Simulation summary

r2SCAN+rVV10//rev-vdW-DF2 run on the reaction Mo(N(CH3)2)2* + O* → Mo(CH3NCH2)(N(CH3)2)* + OH* on Mo(110) (remark: the same calculation in rev-vdW-DF2 missed its lab check) finished: activation barrier from the separately adsorbed reactants = 1.55 eV
rev-vdW-DF2 run on the reaction RhF6* + H* → RhF5* + HF* on Si-terminated MnP-type RhSi(011) (axes b < a < c) (remark: this method missed its lab check; only an estimate, as no saddle converged; further bonds break past the saddle) finished: activation barrier from the separately adsorbed reactants = 1.19 eV
optB88-vdW//rev-vdW-DF2 run on bimolecular surface step from Al(N(CH₃)₂)3* + TiF₄* to Al(N(CH₃)₂)3F* + TiF₃* on Al₃Ti(110) terminated by Al atoms (remark: the same calculation in rev-vdW-DF2 missed its lab check; only an estimate, as no saddle converged) finished: activation barrier from the separately adsorbed reactants = 1.31 eV
rev-vdW-DF2 run on reaction Ti(N(CH3)2)2Cl* + AlH(CH3)2Cl* → TiH(N(CH3)2)2Cl* + Al(CH3)2Cl* on Al-terminated γ-TiAl(110) (remark: this method missed its lab check; a bond is so stretched that an adsorbate may be little more than its pieces; the barrier may be far too high, as the path may not begin at the reactant's lowest pose) finished: activation barrier from the separately adsorbed reactants = 0.84 eV
RPBE//rev-vdW-DF2 run on Nb(CH₃)* + H* → Nb* + CH₄* on an Si-terminated NbSi₂(10-12) slab (remark: the surface itself rearranges; the saddle is only one stage's, and another may be higher; DFT didn't follow the whole path) finished: activation barrier from the separately adsorbed reactants = 1.04 eV
r2SCAN+rVV10//rev-vdW-DF2 run on reaction SiH₄* + Cl* → SiH₃* + HCl* on the Cu(111) surface (remark: the same calculation in rev-vdW-DF2 missed its lab check) finished: activation barrier from the separately adsorbed reactants = 1.02 eV
r2SCAN+rVV10//rev-vdW-DF2 run on reaction Rh(EtCp)(CO)2* + O* → Rh(CO)2* + cyclo[C(CH2CH3)(O)CHCHCHCH]* on Rh(111) (remark: the same calculation in rev-vdW-DF2 missed its lab check; the saddle is only one stage's, and another may be higher; DFT didn't follow the whole path; the slab's lower magnetic state isn't used) finished: activation barrier from the separately adsorbed reactants = 1.66 eV
RPBE//rev-vdW-DF2 run on reaction CH₂C(C)C(CH₂)CH₂* + O* → CH₂C(C)C(CH)CH₂* + OH* on the Ru(10-15) surface finished: activation barrier from the separately adsorbed reactants = 1.98 eV
optB88-vdW//rev-vdW-DF2 run on SiH₄(a) + F(a) → SiH₃(a) + HF(a) step at the silicon-terminated (011) plane of PtSi (indexed with b < a < c) (remark: the same calculation in rev-vdW-DF2 missed its lab check) finished: activation barrier from the separately adsorbed reactants = 2.02 eV
RPBE//rev-vdW-DF2 run on reaction of adsorbed ScCp2Cl with adsorbed AlCl₂ to give adsorbed ScCp2 and adsorbed AlCl₃ on the Al/Sc-terminated (111) surface of Al₃Sc (remark: the top lies below the separated reactants or products) finished: activation barrier from the separately adsorbed reactants = 0.67 eV
RPBE//rev-vdW-DF2 run on reaction MoF₂* + H* → MoF* + HF* on Si-terminated Mo₃Si(110) (remark: the saddle is only one stage's, and another may be higher; DFT didn't follow the whole path) finished: activation barrier from the separately adsorbed reactants = 1.08 eV
r2SCAN+rVV10//rev-vdW-DF2 run on Langmuir–Hinshelwood reaction IrCl₃* + SiCl₃* → IrCl₂* + SiCl₄* on the Si termination of IrSi(011) (axis convention b < a < c) (remark: the same calculation in rev-vdW-DF2 missed its lab check; a bond is so stretched that an adsorbate may be little more than its pieces; the barrier may be far too high, as the path may not begin at the reactant's lowest pose; the path may not begin at the reactant's pose; further bonds break past the saddle) finished: activation barrier from the separately adsorbed reactants = 1.74 eV
r2SCAN+rVV10//rev-vdW-DF2 run on the reaction AlI3* + RhCl3* → AlClI3* + RhCl2* on Al/Rh-terminated RhAl(110) (remark: the same calculation in rev-vdW-DF2 missed its lab check; close to its periodic image, so may depend on the cell's size; further bonds break past the saddle) finished: activation barrier from the separately adsorbed reactants = 0.28 eV
r2SCAN+rVV10//rev-vdW-DF2 run on elementary step Al(CH₃)₂* + CuCl* → Al(CH₃)₂Cl* + Cu* on Al-terminated θ-CuAl₂(001) (remark: the same calculation in rev-vdW-DF2 missed its lab check; the saddle is only one stage's, and another may be higher; a lower minimum lies just before the saddle; DFT didn't follow the whole path) finished: activation barrier from the separately adsorbed reactants = 0.16 eV
r2SCAN+rVV10//rev-vdW-DF2 run on the reaction Co(acac)* + H* → Co* + Hacac* on Co/Si-terminated CoSi(100), Hacac: acetylacetone (enol), acac: acetylacetonate (remark: the same calculation in rev-vdW-DF2 missed its lab check; the energy of spin polarization is rev-vdW-DF2's; may be too high, as its change with spin is borrowed; the saddle is only one stage's, and another may be higher; DFT didn't follow the whole path; the slab's lower magnetic state isn't used) finished: activation barrier from the separately adsorbed reactants = 1.97 eV
rev-vdW-DF2 run on reaction Ir(acac)(CO)2* + O* → Ir(CH3C(O)CC(CH3)O)(CO)2* + OH* on Ir(111), acac: acetylacetonate (remark: this method missed its lab check) finished: activation barrier from the separately adsorbed reactants = 1.55 eV
r2SCAN+rVV10//rev-vdW-DF2 run on the reaction TiI4* + SiH3* → TiI3* + SiH3I* on Si/Ti-terminated C54-TiSi2(131) (axes a < b < c) (remark: the same calculation in rev-vdW-DF2 missed its lab check; the saddle has no imaginary mode on a rigid slab) finished: activation barrier from the separately adsorbed reactants = 1.56 eV
optB88-vdW//rev-vdW-DF2 run on reaction NH₃* + O* → NH₂* + OH* on Si-terminated tetragonal MoSi₂(112) (remark: the same calculation in rev-vdW-DF2 missed its lab check; the surface itself rearranges; the barrier may be too low, as DFT didn't follow the whole path; a lower minimum lies just before the saddle) finished: activation barrier from the separately adsorbed reactants = 0.23 eV
RPBE//rev-vdW-DF2 run on AlH₃Br* + TaBr₄* → TaHBr₄* + AlH₂Br* step on the (110) surface of Al₃Ta with Al termination finished: activation barrier from the separately adsorbed reactants = 1.06 eV
rev-vdW-DF2 run on the reaction SiCl* + H* → HCl* + Si* on Si-terminated Mo5Si3(110) (remark: this method missed its lab check) finished: activation barrier from the separately adsorbed reactants = 2.00 eV
r2SCAN+rVV10//rev-vdW-DF2 run on adsorbate reaction HI* + Cl* ⟶ HCl* + I* on the (0001) surface of cobalt (remark: the same calculation in rev-vdW-DF2 missed its lab check) finished: activation barrier from the separately adsorbed reactants = 0.08 eV
r2SCAN+rVV10//rev-vdW-DF2 run on the reaction WOF4* + BH2* → WOF3* + BH2F* on W(110) (remark: the same calculation in rev-vdW-DF2 missed its lab check) finished: activation barrier from the separately adsorbed reactants = 0.89 eV
rev-vdW-DF2 run on the reaction Sc(acac)* + H* → Sc* + Hacac* on Sc/Si-terminated ScSi(010) (axes c < a < b), Hacac: acetylacetone (enol), acac: acetylacetonate (remark: this method missed its lab check; the program warned about an electronic state; the saddle is only one stage's, and another may be higher; DFT didn't follow the whole path) finished: activation barrier from the separately adsorbed reactants = 3.32 eV
RPBE//rev-vdW-DF2 run on TaBr₅* + SiH₃* → TaBr₄* + SiH₃Br* step on the (10-12) surface of TaSi₂ with Si termination (remark: a lower path, on which other bonds change too, may exist; the barrier may be far too high, as the path may not begin at the reactant's lowest pose; only an estimate, as no saddle converged) finished: activation barrier from the separately adsorbed reactants = 1.53 eV